Compound; System; Method; Remark; Result
wurtzite AlN with Mg on 12.5% of the cation sites and Hf on 12.5% of the cation sites; stress-free, one quasi-random Al36Mg6Hf6N48 cell, lowest unconstrained path found for polarization reversal in 48 formula units; HSE06 on r2SCAN+rVV10 geometries; -; computed band gap (at the transition state) 3.69 eV
Sr-doped m-HfO2 (P21/c, 6.25% cation substitution, charge-compensating vacancies at 3.12% of O sites, dopants sequentially filling neighboring cation planes normal to the polar-phase b axis); stress-free, Hf30Sr2O62 cell; DFT (PBEsol); not checked against measurements; computed band gap (counting any defect levels) 4.05 eV
ZrO2 (polar orthorhombic, Pca2_1) co-doped with Al on 3.12% and Y on 3.12% of cation sites, with charge-compensating vacancies on 1.56% of the O sublattice; stress-free, one quasi-random Zr30AlYO63 cell, lowest unconstrained path found for polarization reversal in 32 formula units; HSE06 on r2SCAN+rVV10 geometries; -; computed band gap (at the transition state) 5.49 eV
Ce-doped tetragonal HfO2 (P42/nmc) with 6.25% of the cation sites substituted; clamped to the polar phase's (001) plane at -2% biaxial strain, in its own lowest orientation, one quasi-random Hf30Ce2O64 cell; HSE06 on r2SCAN+rVV10 geometries; not checked against measurements; computed band gap (counting any defect levels) 4.17 eV
perovskite SrTiO3 with 1 Nb for Ti and 1 N for O in 8 formula units; lowest arrangement found, stress-free, space group P1; DD-PBE0 on r2SCAN+rVV10 geometries; not checked against measurements; computed band gap 3.14 eV
wurtzite-structure AlN with 16.7% of its cation sites occupied by B; (0001) film at +3% biaxial strain, one quasi-random Al40B8N48 cell, uniform polarization reversal through the layered hexagonal structure; HSE06 on r2SCAN+rVV10 geometries; -; computed band gap (at the transition state) 4.35 eV
perovskite SrTiO3 with 2 substitutional In_Ti and 1 V_O in 4 formula units; lowest arrangement found, stress-free, space group Cm; DD-PBE0 on r2SCAN+rVV10 geometries; not checked against measurements; computed band gap 4.75 eV
monoclinic (P21/c) ZrO2 with S on 6.25% of the anion sites; stress-free, Zr32O60S4 cell; DFT (LDA); not checked against measurements; computed band gap (counting any defect levels) 2.03 eV
wurtzite-structure AlN with 8.33% of its cation sites occupied by Sc; (0001) film at +3% biaxial strain, one quasi-random Al44Sc4N48 cell, lowest unconstrained path found for polarization reversal in 48 formula units; HSE06 on r2SCAN+rVV10 geometries; -; computed band gap (at the transition state) 4.53 eV
polar o-ZrO2 with 6.25% of the cations replaced by Sc and 1.56% of the O sites left vacant as compensation; clamped to the polar phase's (001) plane at +2% biaxial strain, in its own lowest orientation, one quasi-random Zr30Sc2O63 cell; HSE06 on r2SCAN+rVV10 geometries; not checked against measurements; computed band gap (counting any defect levels) 4.97 eV
tetragonal (P42/nmc) ZrO2 with Ti on 12.5% of the cation sites; clamped to the polar phase's (111) plane at +2% biaxial strain, in its own lowest orientation, one quasi-random Zr28Ti4O64 cell; DFT (PBEsol); "not checked against measurements; the tetragonal cell is distorted, and is tetragonal only on average"; computed band gap (counting any defect levels) 3.15 eV
magnesium-doped tetragonal HfO2 (space group P42/nmc) with Mg on 3.12% of its cation sites and compensating vacancies on 1.56% of its O sites; stress-free, one quasi-random Hf31MgO63 cell; DFT (LDA); not checked against measurements; computed band gap (counting any defect levels) 4.31 eV
S-doped rutile TiO2 (1 S replacing O in 8 formula units); stress-free, space group Cm; r2SCAN+rVV10; not checked against measurements; computed band gap 1.77 eV
single-layer GeS with the SnS-type structure; at -4% biaxial strain, relaxed from a polar start; DFT (LDA); not checked against measurements; computed band gap 0.50 eV
α-PbO2-type TiO2 with 4 Sc for Ti and 4 Sb for Ti in 8 formula units; lowest arrangement found, stress-free, space group P2/c; HSE06 on r2SCAN+rVV10 geometries; "not checked against measurements; the α-PbO2-type cell's phonons weren't tested"; computed band gap 4.78 eV
antipolar orthorhombic (Pbca) HfO2 with Ti on 6.25% of the cation sites; clamped to the polar phase's (001) plane at -3% biaxial strain, in its own lowest orientation, one quasi-random Hf30Ti2O64 cell; HSE06 on r2SCAN+rVV10 geometries; not checked against measurements; computed band gap (counting any defect levels) 4.74 eV
layered hexagonal (held flat) Al0.83Sc0.17N with compensating vacancies on 2.08% of the cation sites and compensating vacancies on 2.08% of the N sites; stress-free, one quasi-random Al39Sc8N47 cell; HSE06 on r2SCAN+rVV10 geometries; this method missed its lab check; computed band gap (counting any defect levels) 2.24 eV
antipolar orthorhombic (Pbca) Hf0.5Zr0.5O2 with Ca on 3.12% of the cation sites and compensating vacancies on 1.56% of the O sites; clamped to the polar phase's (111) plane at +1% biaxial strain, in its own lowest orientation, one quasi-random Zr16Hf15CaO63 cell; HSE06 on r2SCAN+rVV10 geometries; not checked against measurements; computed band gap (counting any defect levels) 5.42 eV
BN monolayer supported on a polar α-In2Se3-like In2Te3 monolayer; √3×√3 on 1×1 cells, rotated by 30°, the polar layer strained to fit, the polar layer's dipole away from BN, which lies on its sixfold side; rev-vdW-DF2; not checked against measurements; computed band gap 0.61 eV
180° DW on (21-30) in wurtzite-type ZnSe; an IDB* with a kink every 2½ cells, whose step moves those kinks; r2SCAN+rVV10; "not checked against measurements; small changes of the gap are unreliable"; "computed band gap (of a single domain, on the supercell's k-mesh) 1.94 eV; computed band gap (with the walls, on the supercell's k-mesh) 1.97 eV; valence band maximum relative to that of a single domain -0.01 eV; conduction band offset relative to a single domain 0.03 eV"
Ga2S3 monolayer in the α-In2Se3 structural family; at -1% biaxial strain, relaxed from a polar start, fourfold metal below and sixfold above; r2SCAN+rVV10; not checked against measurements; computed band gap 2.14 eV
polar orthorhombic (Pca21) HfO2 with Ta on 12.5% of the cation sites and compensating vacancies on 3.12% of the cation sites; stress-free, one quasi-random Hf27Ta4O64 cell; hybrid DFT (HSE06); not checked against measurements; computed band gap (counting any defect levels) 5.24 eV
TiO2 in the anatase structure with 1 interstitial Sc accompanying 3 Sc-for-Ti substitution per 12 formula units; lowest arrangement found, stress-free, space group P1; r2SCAN+rVV10; not checked against measurements; computed band gap 2.88 eV
tetragonal (P42/nmc) Hf0.5Zr0.5O2 with Al on 6.25% of the cation sites, Sc on 6.25% of the cation sites and compensating vacancies on 3.12% of the O sites; stress-free, one quasi-random Hf14Zr14Al2Sc2O62 cell; hybrid DFT (HSE06); "not checked against measurements; the tetragonal cell is distorted, and is tetragonal only on average"; computed band gap (counting any defect levels) 5.70 eV